RPBE on rescaled r2SCAN geometries predicts that the bound O–vacancy pair, with the vacancy on the B site, in ZrB2 (zirconium boride) in No. 191 (O adjacent to 1 B, including the cost of creating the vacancy, H2O as O source with H2 as by-product, elemental reservoir for the removed B) (remark: not checked against measurements) has a solution energy (without zero-point energy) of 4.18 eV and a solution energy (with zero-point energy from r2SCAN) of 3.98 eV. RPBE ΔSCF on r2SCAN+rVV10 geometries predicts that an O atom (in C4H10AlO; bonded to C and Al, and to Pt of the surface) of the adsorbed product of the step AlMe2(OiPr) → AlMe(OiPr)* + Me* on clean Pt(111) (0.94 nm⁻² coverage) (remark: its lab check passed, but had no case like this; the program warned about the relaxation's electronic state; the product may have lower forms) has a core-level O 1s binding energy (from the Fermi level, calibrated to one measured line) of 530.55 eV. HSE06 ΔSCF predicts that a Si atom (bonded to 4 N at 1.72 to 1.82 Å; 3.0 Å from the defect's centre; 4.1 Å into the amorphous Si3N4 from the interface at the Ga face (0001) of GaN) at an N vacancy (charge +3; 5.1 Å into the amorphous Si3N4 from the interface at the Ga face (0001) of GaN) in a stack of Si3N4 on the polar faces of GaN (remark: atoms' shifts narrowly missed their lab check; one small model of the interface; includes a wider rearrangement of the stack; a lower structure may be missing; the frozen core made Si's shifts 12% too large in test molecules) has a core-level Si 2p binding-energy shift (relative to the mean line inside the amorphous Si3N4 without the defect) of 1.34 eV. RPBE//r2SCAN+rVV10 gives the etch step (*O)2Si(OH)2 + HF(g) + HF(g) → (*O)2SiF(OH) + HF(g) + H2O(g) (HF replacing OH, with a second HF as the proton's relay) on α-quartz SiO2(0001) with 9.7 geminal silanols per nm² (1.44 nm² cell) (remark: r2SCAN+rVV10 missed its lab check on barriers) an activation barrier (from the adsorbed state) of 1.06 eV and an overall barrier (largest rise from any state to a later one, desorption included) of 1.06 eV.